With PET-MAD-S 1.6 (machine-learned potential), we obtain for gallium orthovanadate (GaVO$_4$) (space group Pmc2$_1$, #26) (-2% biaxial strain in the (001) plane) an E$_{strain}$ of 7.289 meV/atom and an average in-plane stress (tensile positive) of -5.403 GPa.

Experiment gives GaSb (F-43m) a density of 5.6137 g/cm³ (single crystal, 298 K). Calculations on wurtzite GaSb (space group P63mc) with DFT (PBE) yield a density ρ of 5.296 g/cm^3, a mean nearest-neighbour distance of 2.688 angstrom, an a-axis lattice constant of 4.381 angstrom, a unit-cell parameter c of 7.224 angstrom and an average of the 4 shortest interatomic distances from the Sb site of 2.691 angstrom.

Calculations on niobium trialuminide (NbAl$_3$) (space group Cmmm, #65) with LAK yield a volume of 17 Å^3/atom.

Calculations on SnCuAg$_2$ (space group P$\bar{6}$m2, #187) (at 4 GPa) with DFT-LDA yield a volume of 16 Å^3/atom.

Calculations on NiPd$_3$Si$_8$ (space group Pmmm, #47) (on the lattice of Co3NiSi8) with DFT (PBE) (remark: doubtful: the average over energy may be far from the value at the Fermi level itself, and can even change the other way) yield a D(E) averaged from about 0.4 eV below to about 0.4 eV above E$_F$ of 0.264 states/eV per atom.

With DFT-LDA, we obtain for BiMg$_2$ (space group I4/mmm, #139) an incompressibility of 46 GPa.

Calculations on AgHgPtGd (space group F$\bar{4}$3m, #216) with PET-OMat-S (machine-learned potential) (remark: without LO-TO splitting) yield an ω$_{max}$(Γ) of 119 1/cm.

With PET-OMat-S (machine-learned potential), we obtain for ZrHfC$_2$ (space group R$\bar{3}$m, #166) (-3.6% uniaxial strain along [1-100], other dimensions held) an E$_{strain}$ of 24.14 meV/atom and a σ (uniaxial, tension positive) of -17.48 GPa.